Ta2Se3(10-1) on Mg2GeO4(110)
functional: r²SCAN+rVV10
remark: this method failed a lab check: work of separation
ideal work of separation (W_sep): 0.53 J m⁻²

ZrGe2(010) on DyH2(111)
functional: r²SCAN+rVV10
ideal work of separation (W_sep): 2.38 J m⁻²
minimum distance across the interface d_min: 2.84 Å
work function difference (film minus the substrate): 2.38 eV

AgScSe2(10-12) on SrCaGe(001)
functional: r²SCAN+rVV10
ideal work of separation (W_sep): 1.08 J m⁻²
minimum distance across the interface d_min: 2.51 Å
interface dipole barrier: 1.83 eV

Pnma Zr3N4(100) on P-3m1 Er2O2Se(0001)
functional: r²SCAN+rVV10
ideal work of separation (W_sep): 1.68 J m⁻²
minimum distance across the interface d_min: 2.05 Å
interface dipole barrier: 0.08 eV